Formula, Space group, System, Method, Remark, Result
"Te-substituted GaSb (F-43m, Sb-site dopant fraction 6.25%, dopant concentration 1.1×10²¹ cm⁻³)", -, "neutral dopant repeated periodically, cell clamped at the dopant-free r2SCAN+rVV10 lattice, SO coupling ignored", r2SCAN, the same calculation in HSE06 missed its lab check; the sampled k-points may miss some valleys, "upward shift of the absorption onset energy (pristine host, same electron density, uniform neutralising background) 0.699 eV; m*_e,opt of the undoped host at matched carrier density with jellium compensation 0.204 m0; Drude plasma frequency of the pristine host with the same electron concentration and a uniform compensating background 2.73 eV"
step N2H4* → NH2NH* + H* on DMBD-precovered Ru(10-15) (1.2 DMBD/nm²), -, "1.69 nm² cell, dmbd: 2,3-dimethylbutadiene", rev-vdW-DF2, this method missed its lab check on clean surfaces' barriers; the clean surface's cell may differ in width, "transition-state energy relative to that on the clean surface, both referenced to the gas phase 0.11 eV"
clean InP(110) surface, -, "reaction Ga(CH3)3(g) → Ga(CH3)2* + CH3* (dissociative adsorption; Ga(CH3)2 goes to the P atom and CH3 to the In atom) at two top atoms that face each other across a trough (bare In and bare P), simulation box cross-sectional area: 1.47 nm2", transition-state theory on rev-vdW-DF2//r2SCAN+rVV10, r2SCAN+rVV10 missed its lab check on barriers, log10(k_f/s⁻¹) at 400 °C starting from the adsorbed pre-reaction complex 11.9; log10(k_f/s⁻¹) at 550 °C starting from the adsorbed pre-reaction complex 12.0; log10(k_f/s⁻¹) at 700 °C starting from the adsorbed pre-reaction complex 12.1
CH3CH(CH3)OH(ads) → CH3C(CH3)OH(ads) + H(ads) on acetylacetonate-covered Rh(111) (1.9 ligands/nm²), -, "1.57 nm² cell, acac: acetylacetonate", optB88-vdW//rev-vdW-DF2, "the same calculation in rev-vdW-DF2 missed its lab check on clean surfaces' barriers; the barrier may be too high, as the path starts above the reactants' lowest state", "forward barrier E_a,fwd, referenced to the adsorbed reactant 1.29 eV"
substitutional P on the Si site with added H near the Si3N4/Si(001) interface, -, "Si side of interface 1, d = 1.2 Å", HSE06, one site in one model, net spin moment of the cell at charge 0 0.00 Bohr magnetons
gaseous Mo(C6H6)(CO)3, -, name: (benzene)tricarbonylmolybdenum, G0W0@ωB97X-D3(BJ)//ωB97X-D3(BJ), not checked against measurements, "electron binding energy of occupied level 13, numbered downward from the highest with degenerate levels taken together 18.5 eV; electron binding energy of occupied level 14, numbered downward from the highest with degenerate levels taken together 20.6 eV; electron binding energy of occupied level 15, numbered downward from the highest with degenerate levels taken together 24.7 eV; electron binding energy of occupied level 16, numbered downward from the highest with degenerate levels taken together 27.4 eV; electron binding energy of occupied level 17, numbered downward from the highest with degenerate levels taken together 33.4 eV"
C, Fd-3m, "Zr on C's site, charge +1, spin 1/2, about Cs symmetry, nucleus: C with 3 C at 1.46 to 1.53 Å and 1 Zr at 1.90 Å, with the most spin, mean of 2 alike", PBEsol on HSE06 geometries, -, ¹³C isotropic hyperfine parameter a_iso 14.8 MHz; axial component b of the carbon-13 hyperfine tensor (A∥ = a + 2b) 22.9 MHz; Voronoi spin population of the atom 0.180 electrons
gas-phase dissociative electron attachment e⁻ + LaCp2H → LaCp2⁻ + H, -, -, r2SCAN-D4//ωB97X-D3(BJ), not checked against measurements; a ground state's spin is unsure, 0 K thermochemical threshold energy 2.25 eV
the reactant complex of the gas-phase ligand exchange TiHI3 + BH3 → TiH2I2 + BH2I, -, singlet, PBE0-D3(BJ)//ωB97X-D3(BJ), not checked against measurements, relative enthalpy ΔH at 298 K (isolated reactants taken as zero) -219.2 kJ mol⁻¹
pristine (10-10)-oriented slab of wurtzite-phase ZnO, -, "surface Zn atom (bonded to 3 O, and to F of the adsorbate; level with the adsorbate-free surface's top heavy atom; Zn-O 1.93 to 2.08 Å, Zn-adsorbate F 1.94 Å) beside reacted HF (split into F (on Zn) and H (on O)), θ = 0.75 nm⁻²", HSE06 ΔSCF on r2SCAN+rVV10 geometries, "its lab check passed, but had no case like this; its calibration, in a metal, may not carry over; other products may be lower", "Zn 2p3/2 core ionization energy (relative to the vacuum level of the surface with no adsorbate, calibrated using one experimental peak) 1027.01 eV"
GaAs(110) with one OH adsorbed at each top-layer Ga site and one H at each top-layer As site, -, "Ti atom (in Cl3Ti; bonded to 3 Cl, and to O of the surface) of the adsorbed product of the step O-H* + TiCl4 → O-TiCl3* + HCl, θ = 0.74 nm⁻²", r2SCAN ΔSCF on r2SCAN+rVV10 geometries, "not checked against measurements; the surface is metastable, as it has a lower form; the product may have lower forms; less sure, as electrons probably drifted into a level that the hole pulls down; less sure for a transition metal in a compound", "Ti 2p3/2 XPS peak shift in binding energy, referenced to Ti with 4 bonded Cl neighbours in TiCl4 vapour -2.74 eV; Ti 2p3/2 final-state shift (screening part only) vs. Ti bonded to 4 Cl in TiCl4(g) -1.82 eV"
amorphous In-Ga-Zn-O (In:Ga:Zn = 3:2:1), -, "In atom (bonded to 5 O and 1 H; to 6 O without the defect; 1.91 Å from the defect) at an O vacancy with one H 6.8 Å away (charge +1; as H on metal; the missing O was bonded to 2 In, 1 Ga and 1 Zn; the metals nearest to the vacant site are Zn at 1.9 Å, In at 1.9 Å, Ga at 2.3 Å, In at 2.5 Å and In at 3.4 Å)", r2SCAN, "such values missed their lab check, which had only other elements; a learned potential made the glass; includes a lasting rearrangement of the glass", ¹¹⁵In C_Q -122 MHz; asymmetry parameter η of the electric field gradient tensor 0.54
*MoO2F2 → *MoO2F + *F on Mo(110) predosed with silicon to 10.7 atoms nm⁻², -, slab area 1.12 × 10⁻¹⁴ cm² per cell, harmonic transition-state theory on r2SCAN+rVV10//rev-vdW-DF2, "the same calculation in rev-vdW-DF2 missed its lab check on clean surfaces' barriers; the surface itself rearranges; an adsorbed state may be short-lived; no saddle, as the path falls straight to the products; may be too fast, as any rise to the separated fragments isn't counted", log₁₀ of the forward rate constant k_f (s⁻¹) at 200 °C 10.1; log₁₀ of the forward rate constant k_f (s⁻¹) at 300 °C 10.5; log₁₀ of the forward rate constant k_f (s⁻¹) at 400 °C 10.9
amorphous In-Ga-Zn-O (In:Ga:Zn = 2:1:3), -, "O atom (bonded to 1 In and 3 Zn at 1.94 to 2.13 Å), defect-free, melt-quenched sample 6", r2SCAN with semicore states, such values missed their lab check; a learned potential made the glass, ¹⁷O quadrupole coupling constant (C_Q) 1.50 MHz
c-indium sesquioxide, -, "C incorporated on the O sublattice (C_{O}), total magnetic moment 0 μB for q = +6 and 1 μB for q = +5", DD-r2SCAN, it has rearranged away from the named sites; one charge is never the lowest (negative U); an unsure charge correction; the host also self-traps holes; such values missed their lab check, luminescence band width at 0 K for capture of a hole by the defect with charge +5 0.43 eV
"clean Si(111) 2×2, adatom/rest-atom reconstructed", -, "O atom (in C2H4O2; bonded to H and C) of reacted acetic acid (inserted into a surface Si-Si bond), θ = 0.65 nm⁻²", PBEsol ΔSCF on r2SCAN+rVV10 geometries, not checked against measurements; the real surface's full reconstruction is left out; other products may be lower, O 1s BE shift (ref. O bound to H and C in AcOH gas) -3.43 eV
Co(tmeda)Cl2 adsorbed on Co/Si-terminated CoSi(100) precovered with 3.8 I per nm², -, "1.56 nm² cell, tmeda: tetramethylethylenediamine", rev-vdW-DF2, the search may have missed a lower arrangement of the layer, net charge of the adsorbed species by Bader analysis -0.10 e; adsorption-induced work function change -0.93 eV; largest harmonic frequency of the adsorbed species 3064 cm⁻¹
a-Ga-Zn-O (cation ratio Ga:Zn = 2:1), -, "O atom (neighbours Ga at 1.83 Å (which has 4 O), Zn at 1.89 Å (3 O), Zn at 2.06 Å (4 O); 3.32 Å from the defect) at an O vacancy (charge 0; the missing O was bonded to 2 Ga and 1 Zn; nearest metals Ga at 1.2 Å, Ga at 1.5 Å, Zn at 2.7 Å, Ga at 3.5 Å and Zn at 3.6 Å)", LAK on r2SCAN geometries, such values missed their lab check; a learned potential made the glass; includes a lasting rearrangement of the glass, ¹⁷O quadrupole coupling constant (C_Q) 5.10 MHz; asymmetry parameter η of the electric field gradient tensor 0.60
reaction 5 MoO2Br2(g) + 8 SiHCl3(g) + 18 H2(g) → Mo5Si3(s) + 5 SiBr2(g) + 24 HCl(g) + 10 H2O(g), -, -, CCSD(T) with measured sublimation enthalpies and rev-vdW-DF2's formation energy of the solid, -, reaction enthalpy ΔH at T = 298 K 12.63 eV
beta-gallia, "C2/m, monoclinic", "pair made of Al incorporated on the Ga sublattice and Zn incorporated on the Ga sublattice (Al_{Ga}–Zn_{Ga}), charge +1, spin 1, on the Ga site with 4 O at a mean 1.84 Å and the Ga site with 6 O at a mean 2.00 Å, about C1 symmetry, nucleus: Zn with 4 O at 1.85 to 2.02 Å, part of the defect, 2.02 Å from the atom with the most spin", HSE06, -, C_Q(⁶⁷Zn) -31.8 MHz; η_Q 0.40; Voronoi spin population of the atom 0.005 electrons; s contribution to the site's PAW-sphere spin magnetisation -0.006 electrons; PAW-sphere p spin population of the atom -0.010 electrons; N_d↑ − N_d↓ in the atom's PAW sphere 0.021 electrons
baddeleyite-type hafnium dioxide, -, "Ni incorporated on the Hf sublattice (Ni_{Hf}), q = -2, spin state 2S = 2", HSE06, -, on-site spring constant k_min of nickel in the most compliant direction 7.9 eV/Å²; middle eigenvalue of the on-site force-constant matrix of Ni 8.1 eV/Å²; on-site IFC of Ni (stiffest axis) 13.6 eV/Å²
"MgCp2 adsorbed on Si0.5Ge0.5(100), with OH on each dimer's Si and H on its Ge, on alternate sides of the row", -, "coverage 0.82 per nm², intact", HSE06-D3//r2SCAN+rVV10, not checked against measurements; one random arrangement of the alloy, "E_slab+ads − E_slab − E_ads,free -0.92 eV"
ML NbOCl2 (structure type: NbOI2), -, "+4% uniaxial strain along the halogen-bridged axis, other axis clamped, relaxed from a polar start", r2SCAN, not checked against measurements, lattice parameter along the M–O–M chain direction 3.881 Å; repeat distance along the halogen-bridged axis 6.981 Å; geometric thickness (between the outermost planes of atomic centers) 3.85 Å; metal dimerization Δ = d_long − d_short of the M–M distances across the halogen bridges 0.937 Å; in-plane electric polarisation (P_2D) 148 pC/m; effective charge per metal atom averaged over the polar displacement 9.7 e
gas-phase protolysis Ni(CH2CHCH2)Cp + HN(CH3)2 → Ni(N(CH3)2)Cp + CH3CHCH2, -, -, r2SCAN-D4//ωB97X-D3(BJ), the same calculation in ωB97M-V missed its lab check on activation energies; the saddle lies below the separated products, enthalpic barrier at 298 K from infinitely separated reactants along the singlet reaction path 52.3 kJ mol⁻¹
amorphous In-Ga-Zn-O (In:Ga:Zn = 1:2:1), -, "O atom (bonded to 1 In, 1 Ga and 1 Zn; 2.82 Å from the defect) at interstitial H (charge +1; as a hydroxyl; nearest metals In at 2.6 Å, Zn at 2.7 Å, In at 2.8 Å, Zn at 2.9 Å and In at 3.0 Å)", LAK on r2SCAN geometries, such values missed their lab check; a learned potential made the glass, ¹⁷O quadrupole coupling constant (C_Q) 4.30 MHz
Y2O3, Ia-3, "bixbyite-type structure, in tension along [110], other stresses relaxed", r2SCAN, -, lateral strain ε_lat parallel to [001] at 15% axial extension -6.5 %; lateral strain ε_lat parallel to [001] at 17.5% axial extension -7.2 %; lateral strain ε_lat parallel to [001] at 20% axial extension -7.8 %
gas-phase reaction MoCp2 + C6H5OH → MoH(OC6H5)Cp2, -, "second reactant: a molecular model of a phenolic hydroxyl; surface modeled: an oxidised carbon mask, or a resist", ωB97X-D3(BJ), -, interatomic distance of the former H–O bond in the product 2.31 Å; H–O Mayer bond order in the product (broken bond) 0.00; distance between the newly bonded Mo and H atoms in the product 1.65 Å; Mayer bond index for the Mo-H bond formed in the product 0.82; distance between the newly bonded Mo and O atoms in the product 2.07 Å; Mayer bond index for the Mo-O bond formed in the product 0.65
boron monophosphide (BP), "F-43m, cubic", "decohesion between adjacent (100) planes, cleaved between atomic layers 1.13 Å apart, one surface P-terminated and the other B-terminated", r2SCAN, on a k-mesh that may miss the band edges, calculated band gap at a rigid opening of 0.15 Å 1.24 eV; calculated band gap at a rigid opening of 0.3 Å 0.88 eV; calculated band gap at a rigid opening of 0.45 Å 0.38 eV; calculated band gap at a rigid opening of 0.6 Å 0.00 eV; calculated band gap at a rigid opening of 0.8 Å 0.00 eV; calculated band gap at a rigid opening of 1.05 Å 0.00 eV
SiH3Cl* → SiH3* + Cl* on Ni/Si-terminated NiSi(111) with 8.6 preadsorbed CO per nm², -, slab area 1.16 × 10⁻¹⁴ cm² per cell, rev-vdW-DF2, "this method missed its lab check on clean surfaces' barriers; the barrier may be too high, as the path starts above the reactants' lowest state; the surface itself rearranges; the layer rearranges into a higher form than its reference, and a lower one may exist; the clean surface was searched harder than the layer", "transition-state energy relative to that on the clean surface, both referenced to the gas phase 1.52 eV"
the gas-phase dissociative ionization e⁻ + CoCp(CO)(CNMe) → Co(CO)(CNMe) + Cp⁺ + 2 e⁻, -, CNMe: methyl isocyanide, r2SCAN-D4//ωB97X-D3(BJ), not checked against measurements, 0 K thermochemical threshold energy 11.72 eV
unmodified gold (111), -, "ordered monolayer of the carboxylic acid C12H24O2 (R-COOH → RCOO* + ½ H2, R = undecyl)", BEEF-vdW on rev-vdW-DF2 geometries, "not checked against measurements; without the herringbone reconstruction; a small difference, which magnifies errors", energy change per molecule added on taking the packing density from 3.92 to 4.58 per nm² (negative if energy is released) -1.7 eV; energy change per molecule added on taking the packing density from 4.58 to 5.49 per nm² (negative if energy is released) 1.6 eV
H-decorated V_O near the interface between the (100) face of orthorhombic Hf0.5Zr0.5O2 and amorphous SiO2, -, "3.0 Å beyond interface 1, inside orthorhombic Hf0.5Zr0.5O2", TASK, one site in one model; a metastable level in HSE06; the passivant doesn't stay bonded at the defect; a nearby site is lower; a lower state of another sort isn't counted; the same calculation in HSE06 missed its lab check, thermodynamic transition level (+2/+1) with respect to the valence band maximum of orthorhombic Hf0.5Zr0.5O2 0.38 eV